DFT results

Calculations on LaPd6Te2 (space group I4mm) with DFT (r2SCAN) yield a cell volume per atom of 20.4 Å^3/atom.

With r2SCANh, we obtain for a neutral Te vacancy in InYTe2 (space group R-3m) (Te-rich regime) a formation energy of 3.83 eV.

Calculations on the (130) surface of Ti4GaC2 (space group Cmcm) with DFT (r2SCAN) (remark: on (130), N next to Ti, H to Ga and Ti) yield a dissociation barrier of adsorbed NH3 (r2SCAN) of 0.56 eV, a r²SCAN co-adsorption energy of adjacent NH3 fragments of -1.84 eV and a DFT-r2SCAN transition-state energy for bond cleavage in NH3 of -0.644 eV.

Calculations on a N dopant on an O site in anti-Ruddlesden–Popper Bi2Ca4O with the study of a defect (r2SCAN+rVV10, against HSE06's band edges) yield an E_f(defect) at E_F = (E_V + E_C)/2 for the most favorable chemical potentials of -0.38 eV and a ΔH_f of the defect at E_F = E_VBM + E_g/2 on its energetically preferred site, in its most favorable growth limit of -0.38 eV.

Calculations on Hf2Si (space group I4/mcm) with r2SCAN+rVV10 yield a cell volume per atom of 18.4 Å^3/atom.

With r2SCAN+rVV10, we obtain for Nb3WP6O24 (space group R3) a maximum atomic magnetic moment μ_max of 1.05 μB, a μ_0M of 0.07 T and a ferromagnetic stabilization energy relative to the lowest competing magnetic order of 21 meV per magnetic atom.

With OFR2, we obtain for AlNi6Si (space group P4/mmm) a cell volume per atom of 10.6 Å^3/atom.

With DFT (r2SCAN), we obtain for a dilute Ge solute in La28Pd11Ge (space group Cm) an impurity solution enthalpy of -2.11 eV, an enthalpy of solution of the dopant at saturation of 0.21 eV, an impurity relaxation volume Ω_rel of 5.4 Å^3 and a binding energy E_bind between a dopant atom and a vacancy of -0.01 eV.